First-principles data

We ran r2SCAN+rVV10 on the reaction Zr(SCH3)3* + F* + CH3SH(g) → Zr(SCH3)4* + HF(g) at a top Zr atom (originally bonded to 6 F; already out on the surface, 6.4 Å from its lattice site) on fluorinated monoclinic ZrO₂(1̄11) surface at a F coverage of 18.0 nm⁻² (in a rebuilt form of the surface, 1.33 nm² cell) (remark: not checked against measurements; a state may be metastable; includes a rearrangement of the surface; the surface has many rebuilt forms, and lower ones may exist; the surface is metastable, as it has a lower form) and found that its ligand uptake energy (negative = exothermic) is 0.76 eV.

When the reaction Al(acac)* + F* + Hacac(g) → Al(acac)2* + HF(g) at a top Al atom (originally bonded to 3 F and 3 O) on fluorinated α-Al2O3(0001), with 10.2 F per nm² (in a rebuilt form of the surface, 1.37 nm² cell) is calculated with r2SCAN+rVV10 (remark: not checked against measurements; crowded by its periodic images; the surface has many rebuilt forms, and lower ones may exist), the ligand uptake energy (negative = exothermic) is -0.47 eV.